Computed values

DFT-PBEsol gives Ni3PdTe8 (C2/m) an average Ni-site bond length (6 nearest neighbors) of 2.576 Å. DFT-PBEsol gives FeNi2S4 (C2/m) an average Ni-site bond length (6 nearest neighbors) of 2.304 Å.